Calculated properties

Formula & Space group & System & Functional & Remark & Result \\
\hline
CFe$_2$Si$_2$Tb$_2$ & C2/m, No. 12 & - & HSE06 & - & density of states within about 0.2 eV of the Fermi energy 0.266 states/eV per atom; spin polarisation of the electronic states near the Fermi level 7.15 %; max. atomic spin moment m$_s$ 6.016 μ_B \\
Au$_2$CuGaSc$_4$ & R$\bar{3}$m, No. 166 & (11$\bar{2}$0) face, 4.7 Å thick & HSE06 & - & density of states within about 0.2 eV of the Fermi energy 0.534 states/eV per atom \\
Fe7GaAl4 & P-3m1 & (10-10) surface, 7.0 Å film & HSE06 & doubtful: the cells may differ in a second way, such as a distortion that only some of them made, so their differences needn't come from the stated change & density of states within about 0.2 eV of the Fermi energy 0.274 states/eV per atom; spin polarisation of the electronic states near the Fermi level -13.27 %; max. atomic spin moment m$_s$ 3.141 μ_B \\
C$_2$Hf$_4$InSb & - & (11$\bar{2}$0) slab, roughly 8 angstroms thick, using the ordered phase's crystallographic axes & PBEsol & - & density of states within about 0.2 eV of the Fermi energy 0.538 states/eV per atom \\
SnGe4C & Cm & - & LDA & - & density of states within about 0.2 eV of the Fermi energy 0.100 states/eV per atom \\
AlAsB$_2$P$_2$ & - & (100) slab, thickness ≈ 9 Å, indices referred to the ordered cell, Sb substituted for the outermost As & LDA & - & density of states within about 0.2 eV of the Fermi energy 0.151 states/eV per atom \\
HfSi$_2$TaW$_2$ & Fmm2, No. 42 & (110) face, 8.7 Å thick & PBEsol & - & density of states within about 0.2 eV of the Fermi energy 0.811 states/eV per atom \\
O$_2$Ti$_5$ & - & (001) slab, ca. 8 Å thick, outermost titanium exchanged for hafnium & BEEF-vdW & - & density of states within about 0.2 eV of the Fermi energy 0.859 states/eV per atom \\
Mg4Pd5Cu & P4/mmm & (101) surface, 12.3 Å film & HSE12 & - & density of states within about 0.2 eV of the Fermi energy 0.227 states/eV per atom \\
AlCrMnTi & F$\bar{4}$3m, No. 216 & (110) face, 4.2 Å thick & PBEsol & - & density of states within about 0.2 eV of the Fermi energy 1.104 states/eV per atom; spin polarisation of the electronic states near the Fermi level -46.12 %; max. atomic spin moment m$_s$ 2.494 μ_B \\
Mo2Sb3 & C2/m & - & HSE06 & - & density of states within about 0.2 eV of the Fermi energy 0.258 states/eV per atom \\
Co$_3$Fe$_5$Pd$_2$ & P4/mmm, No. 123 & - & HSE06 & - & density of states within about 0.2 eV of the Fermi energy 0.270 states/eV per atom; spin polarisation of the electronic states near the Fermi level -26.61 %; max. atomic spin moment m$_s$ 3.465 μ_B \\